{"compound": "first intermediate in the aqueous cleavage of the Zr-O bond of Zr(OH)3-OZr(OH)3 (a cluster model of ZrO2) by HF2⁻ with NH4⁺", "system": "3 further explicit waters, etchant at 1 mol/L, its parts already together, a path on which the metal first binds the new group; at this point: with the bond whole and a new group other than water on the metal", "method": "B3LYP-D4/C-PCM", "angle θ between the newly formed bond and the bond to the leaving group (LG) [degrees]": 103}